DFT results

Formula & Space group & Method & Result \\
\hline
Sc4IrZn2Ga & R-3m & r2SCAN meta-GGA & ħω_p 2.97 eV; r.m.s. Fermi speed 3.43 ×10⁵ m/s; product of resistivity and mean free path 20.3 ×10⁻¹⁶ Ω m²; minimum unscreened plasma frequency 2.67 eV; highest plasma frequency ω$_p$ in any direction 3.10 eV; ρλ product along the best axis 18.7 ×10⁻¹⁶ Ω m² \\
monoclinic TiCr$_2$Rb$_2$Se$_6$ & C2/m, #12 & r²SCAN+rVV10 & saturation magnetic polarisation J$_s$ 0.25 T \\
triclinic C$_{11}$H$_{17}$ClPd & P$\bar{1}$, #2 & r²SCAN+rVV10 & m$_h$* (15° from c*) 34 m_0 \\
MgMoIr2 & P4/mmm & r2SCAN meta-GGA & nearest-neighbour bond length d(Mo–Ir) 2.69 Å; nearest-neighbour bond length d(Mg–Ir) 2.75 Å \\
triclinic VS$_2$O$_8$ & P1, #1 & r²SCAN+U & mass density 2.87 g/cc \\
monoclinic Sr$_4$GaCN$_5$ & P2$_1$/c, #14 & r2SCAN meta-GGA & bulk modulus B 65 GPa \\
monoclinic C$_5$H$_5$Br$_5$ & P2$_1$/c, #14 & r²SCAN+rVV10 & effective mass of electrons 3.40 m_0 \\
Nd2Co2SiC & Immm & r2SCAN meta-GGA & number of electrons in occupied 2p states per C atom 3.3; occupied C 2p band centre relative to E$_F$ -3.71 eV \\
tetragonal SnZn$_4$Ag$_3$Ba$_2$ & P$\bar{4}$m2, #115 & r2SCAN meta-GGA & nearest-neighbour bond length d(Ag–Zn) 2.66 Å; nearest-neighbour bond length d(Zn–Sn) 2.77 Å; nearest-neighbour bond length d(Ba–Zn) 3.54 Å \\
rhombohedral V$_6$BaS$_8$ & R$\bar{3}$, #148 & r2SCAN meta-GGA & ρλ along the worst axis 40.5 ×10⁻¹⁶ Ω m² \\
monoclinic Ca$_2$Sr$_8$Ba & C2/m, #12 & r2SCAN meta-GGA & mean Bader charge on barium atoms 0.40 e; mean Bader charge on strontium atoms 0.32 e; mean Bader charge on calcium atoms -1.48 e \\
orthorhombic CuPt$_2$Ta & Pmmn, #59 & r2SCAN meta-GGA & ρλ along the worst axis 17.3 ×10⁻¹⁶ Ω m² \\